Simulation summary

compound, symmetry, functional, result
PdPtTe3, R-3m, "r2SCAN, with a core hole", mean Te 3d5/2 BE (with core hole) 572.88 eV; span of 3d5/2 XPS binding energies over all tellurium sites 0.44 eV
potassium tetracyanopalladate (K₂Pd(CN)₄), #12, hybrid DFT (HSE06), theoretical bandgap energy 5.58 eV